DFT results

With DFT (r2SCAN), we obtain for crystalline Pd3V/a-ZrO2 (remark: a learned potential made the glass) a vacuum work function of the electrode cleaved from the insulator of 4.568 eV and a rigid work of separation of 2.332 J/m².
With DFT (r2SCAN), we obtain for largely disordered Pt3Lu/a-HfO2 (remark: a learned potential made the glass) a vacuum work function of the electrode cleaved from the insulator of 3.603 eV and a rigid work of separation of 3.698 J/m².
With DFT (r2SCAN), we obtain for Ag3Zn/a-HfSiO4 (remark: a learned potential made the glass) a vacuum work function of the electrode cleaved from the insulator of 4.026 eV and a rigid work of separation of 0.397 J/m².
With DFT (r2SCAN), we obtain for crystalline AlW/a-HfO2 (remark: a learned potential made the glass) a vacuum work function of the electrode cleaved from the insulator of 4.179 eV and a rigid work of separation of 2.627 J/m².
With DFT (r2SCAN), we obtain for Mo3Nb/a-HfO2 (remark: a learned potential made the glass) a vacuum work function of the electrode cleaved from the insulator of 3.889 eV and a rigid work of separation of 2.816 J/m².
With DFT (r2SCAN), we obtain for Ti3Ta/a-Al2O3 (remark: a learned potential made the glass) a vacuum work function of the electrode cleaved from the insulator of 3.632 eV and a rigid work of separation of 3.826 J/m².
Calculations on crystalline Hf3TaN4/a-HfO2, with 7 interfacial O atoms per nm² with DFT (r2SCAN) (remark: a learned potential made the glass) yield a vacuum work function of the electrode cleaved from the insulator of 5.312 eV.
Calculations on Tl3Nb/a-ZrO2 with DFT (r2SCAN) (remark: a learned potential made the glass) yield a vacuum work function of the electrode cleaved from the insulator of 3.634 eV and a rigid work of separation of 0.448 J/m².
Calculations on largely disordered lead/a-Al2O3, with 2 interfacial O atoms per nm² with DFT (r2SCAN) (remark: a learned potential made the glass) yield a vacuum work function of the electrode cleaved from the insulator of 4.658 eV and a rigid work of separation of 1.962 J/m².
With DFT (r2SCAN), we obtain for Ta3Re/a-Al2O3 (remark: a learned potential made the glass) a vacuum work function of the electrode cleaved from the insulator of 3.933 eV and a rigid work of separation of 2.983 J/m².
Calculations on crystalline Ta3Tc/a-ZrO2, with 2 interfacial O atoms per nm² with DFT (r2SCAN) (remark: a learned potential made the glass) yield a vacuum work function of the electrode cleaved from the insulator of 4.838 eV and a rigid work of separation of 3.382 J/m².
With DFT (r2SCAN), we obtain for crystalline platinum/a-HfSiO4, with 7 interfacial O atoms per nm² (remark: a learned potential made the glass) a vacuum work function of the electrode cleaved from the insulator of 6.494 eV and a rigid work of separation of 1.006 J/m².
With DFT (r2SCAN), we obtain for crystalline NbYC2/a-HfSiO4 (remark: a learned potential made the glass) a vacuum work function of the electrode cleaved from the insulator of 3.992 eV and a rigid work of separation of 2.814 J/m².
Calculations on crystalline tungsten mononitride/a-ZrO2, with 7 interfacial O atoms per nm² with DFT (r2SCAN) (remark: a learned potential made the glass) yield a vacuum work function of the electrode cleaved from the insulator of 6.489 eV.
With DFT (r2SCAN), we obtain for Al3Ni/a-Al2O3 (remark: a learned potential made the glass) a vacuum work function of the electrode cleaved from the insulator of 4.161 eV and a rigid work of separation of 1.516 J/m².
With DFT (r2SCAN), we obtain for largely disordered La3Ir/a-ZrO2, with 7 interfacial O atoms per nm² (remark: a learned potential made the glass) a vacuum work function of the electrode cleaved from the insulator of 2.800 eV.